DFT results

r²SCAN+rVV10 run on Sr2YInTe5 (Cmc21) finished: electron DOS effective mass = 0.68 m_0, electron effective density of states (Nc) at 300 K = 1.4e+19 per cm³, splitting between the lowest and second-lowest conduction bands = 0.27 eV, effective mass of a hole (m*_h) = 1.1 m_0, hole density-of-states effective mass = 1.7 m_0, effective density of states at the valence band edge at 300 K = 5.5e+19 per cm³
r²SCAN+U+rVV10 run on CeFe2Cl8 (C2/m) finished: electron DOS effective mass = 15 m_0, electron effective density of states (Nc) at 300 K = 1.5e+21 per cm³, gap to the next-higher conduction band in the same spin channel = 0.13 eV, effective mass of a hole (m*_h) = 14 m_0, hole density-of-states effective mass = 8.5 m_0, effective density of states at the valence band edge at 300 K = 6.3e+20 per cm³
r2SCAN meta-GGA run on Sr2CuRh3O8 (Cm) finished: electron DOS effective mass = 10 m_0, electron effective density of states (Nc) at 300 K = 8.5e+20 per cm³, gap to the next-higher conduction band in the same spin channel = 0.21 eV, effective mass of a hole (m*_h) = 4.3 m_0, hole density-of-states effective mass = 6.0 m_0, effective density of states at the valence band edge at 300 K = 3.6e+20 per cm³
r²SCAN+U run on NaFeF3 (Cmcm) finished: electron DOS effective mass = 0.58 m_0, electron effective density of states (Nc) at 300 K = 1.1e+19 per cm³, gap to the next-higher conduction band in the same spin channel = 0.35 eV, effective mass of a hole (m*_h) = 24 m_0, hole density-of-states effective mass = 25 m_0, effective density of states at the valence band edge at 300 K = 3e+21 per cm³
r2SCAN meta-GGA run on CaZn3O4 (Cm) finished: electron DOS effective mass = 0.26 m_0, electron effective density of states (Nc) at 300 K = 3.3e+18 per cm³, splitting between the lowest and second-lowest conduction bands = 4.00 eV, effective mass of a hole (m*_h) = 3.2 m_0, hole density-of-states effective mass = 7.0 m_0, effective density of states at the valence band edge at 300 K = 4.7e+20 per cm³
r2SCAN meta-GGA run on Tl2SeCl2F4 (I4/mmm) finished: electron DOS effective mass = 6.4 m_0, electron effective density of states (Nc) at 300 K = 4e+20 per cm³, splitting between the lowest and second-lowest conduction bands = 1.45 eV, effective mass of a hole (m*_h) = 2.0 m_0, hole density-of-states effective mass = 4.9 m_0, effective density of states at the valence band edge at 300 K = 2.7e+20 per cm³
r²SCAN+rVV10 run on AsSeS (P21) finished: electron DOS effective mass = 2.0 m_0, electron effective density of states (Nc) at 300 K = 7.3e+19 per cm³, splitting between the lowest and second-lowest conduction bands = 0.10 eV, effective mass of a hole (m*_h) = 1.0 m_0, hole density-of-states effective mass = 2.0 m_0, effective density of states at the valence band edge at 300 K = 7e+19 per cm³
r2SCAN meta-GGA run on RbHfF5 (Cmce) finished: electron DOS effective mass = 4.8 m_0, electron effective density of states (Nc) at 300 K = 2.6e+20 per cm³, splitting between the lowest and second-lowest conduction bands = 0.40 eV, effective mass of a hole (m*_h) = 26 m_0, hole density-of-states effective mass = 25 m_0, effective density of states at the valence band edge at 300 K = 3.1e+21 per cm³
r2SCAN meta-GGA run on Ba3H5I (Cmcm) finished: electron DOS effective mass = 0.88 m_0, electron effective density of states (Nc) at 300 K = 2.1e+19 per cm³, splitting between the lowest and second-lowest conduction bands = 0.39 eV, effective mass of a hole (m*_h) = 1.2 m_0, hole density-of-states effective mass = 1.7 m_0, effective density of states at the valence band edge at 300 K = 5.7e+19 per cm³
r²SCAN+rVV10 run on BaSb2S4 (Cmcm) finished: electron DOS effective mass = 0.43 m_0, electron effective density of states (Nc) at 300 K = 7.1e+18 per cm³, splitting between the lowest and second-lowest conduction bands = 0.07 eV, effective mass of a hole (m*_h) = 0.58 m_0, hole density-of-states effective mass = 0.94 m_0, effective density of states at the valence band edge at 300 K = 2.3e+19 per cm³
r2SCAN meta-GGA run on In4B6O15 (R3) finished: electron DOS effective mass = 0.55 m_0, electron effective density of states (Nc) at 300 K = 1e+19 per cm³, splitting between the lowest and second-lowest conduction bands = 2.04 eV, effective mass of a hole (m*_h) = 3.8 m_0, hole density-of-states effective mass = 5.5 m_0, effective density of states at the valence band edge at 300 K = 3.2e+20 per cm³
r2SCAN meta-GGA run on DyAg5F8 (I-4) finished: electron DOS effective mass = 0.49 m_0, electron effective density of states (Nc) at 300 K = 8.7e+18 per cm³, splitting between the lowest and second-lowest conduction bands = 4.27 eV, effective mass of a hole (m*_h) = 6.3 m_0, hole density-of-states effective mass = 11 m_0, effective density of states at the valence band edge at 300 K = 9.2e+20 per cm³
r²SCAN+U run on VO2 (Pnma) finished: electron DOS effective mass = 3.9 m_0, electron effective density of states (Nc) at 300 K = 1.9e+20 per cm³, gap to the next-higher conduction band in the same spin channel = 0.00 eV, separation between the spin-up and spin-down conduction band minima = 0.85 eV, effective mass of a hole (m*_h) = 2.4 m_0, hole density-of-states effective mass = 4.0 m_0
r2SCAN meta-GGA run on Ba2SrWO6 (Fm-3m) finished: electron DOS effective mass = 2.0 m_0, electron effective density of states (Nc) at 300 K = 7.1e+19 per cm³, splitting between the lowest and second-lowest conduction bands = 0.98 eV, effective mass of a hole (m*_h) = 2.8 m_0, hole density-of-states effective mass = 8.6 m_0, effective density of states at the valence band edge at 300 K = 6.3e+20 per cm³
r²SCAN+rVV10 run on Nb3SI3Br4 (P3m1) finished: electron DOS effective mass = 4.2 m_0, electron effective density of states (Nc) at 300 K = 2.2e+20 per cm³, splitting between the lowest and second-lowest conduction bands = 0.77 eV, effective mass of a hole (m*_h) = 7.1 m_0, hole density-of-states effective mass = 17 m_0, effective density of states at the valence band edge at 300 K = 1.7e+21 per cm³
r2SCAN meta-GGA run on BaSrAmSbO6 (P-1) finished: electron DOS effective mass = 5.9 m_0, electron effective density of states (Nc) at 300 K = 3.6e+20 per cm³, gap to the next-higher conduction band in the same spin channel = 0.00 eV, separation between the spin-up and spin-down conduction band minima = 1.52 eV, effective mass of a hole (m*_h) = 3.7 m_0, hole density-of-states effective mass = 2.2 m_0
r²SCAN+rVV10 run on C6H5N2O6Rb (P21/c) finished: electron DOS effective mass = 9.9 m_0, electron effective density of states (Nc) at 300 K = 7.8e+20 per cm³, splitting between the lowest and second-lowest conduction bands = 0.00 eV, effective mass of a hole (m*_h) = 27 m_0, hole density-of-states effective mass = 20 m_0, effective density of states at the valence band edge at 300 K = 2.2e+21 per cm³
r²SCAN+U run on MgSnVCl6 (P-31c) finished: electron DOS effective mass = 3.2 m_0, electron effective density of states (Nc) at 300 K = 1.5e+20 per cm³, gap to the next-higher conduction band in the same spin channel = 0.15 eV, effective mass of a hole (m*_h) = 15 m_0, hole density-of-states effective mass = 14 m_0, effective density of states at the valence band edge at 300 K = 1.3e+21 per cm³
r2SCAN meta-GGA run on CsOsWO6 (Imma) finished: electron DOS effective mass = 1.0 m_0, electron effective density of states (Nc) at 300 K = 2.6e+19 per cm³, gap to the next-higher conduction band in the same spin channel = 0.15 eV, effective mass of a hole (m*_h) = 1.5 m_0, hole density-of-states effective mass = 2.0 m_0, effective density of states at the valence band edge at 300 K = 7.2e+19 per cm³
r2SCAN meta-GGA run on Li6CaAmO6 (P-31c) finished: electron DOS effective mass = 8.7 m_0, electron effective density of states (Nc) at 300 K = 6.5e+20 per cm³, gap to the next-higher conduction band in the same spin channel = 0.00 eV, separation between the spin-up and spin-down conduction band minima = 1.87 eV, effective mass of a hole (m*_h) = 2.8 m_0, hole density-of-states effective mass = 2.8 m_0
r2SCAN meta-GGA run on KPbHF6 (P1) finished: electron DOS effective mass = 1.1 m_0, electron effective density of states (Nc) at 300 K = 2.9e+19 per cm³, effective mass of a hole (m*_h) = 16 m_0, hole density-of-states effective mass = 16 m_0, effective density of states at the valence band edge at 300 K = 1.7e+21 per cm³, splitting of the top two valence bands = 0.01 eV
r²SCAN+U run on NaV3O6 (P-1) finished: electron DOS effective mass = 8.9 m_0, electron effective density of states (Nc) at 300 K = 6.7e+20 per cm³, gap to the next-higher conduction band in the same spin channel = 0.00 eV, separation between the spin-up and spin-down conduction band minima = 0.91 eV, effective mass of a hole (m*_h) = 7.3 m_0, hole density-of-states effective mass = 5.5 m_0
r²SCAN+rVV10 run on Cu2Mo(NH3)4(CN)8 (Fdd2) finished: electron DOS effective mass = 11 m_0, electron effective density of states (Nc) at 300 K = 9.5e+20 per cm³, gap to the next-higher conduction band in the same spin channel = 0.00 eV, separation between the spin-up and spin-down conduction band minima = 1.47 eV, effective mass of a hole (m*_h) = 9.8 m_0, hole density-of-states effective mass = 5.6 m_0
r²SCAN+U run on fergusonite CeNbO4 finished: electron DOS effective mass = 2.4 m_0, electron effective density of states (Nc) at 300 K = 9.5e+19 per cm³, gap to the next-higher conduction band in the same spin channel = 0.00 eV, separation between the spin-up and spin-down conduction band minima = 0.07 eV, effective mass of a hole (m*_h) = 24 m_0, hole density-of-states effective mass = 9.6 m_0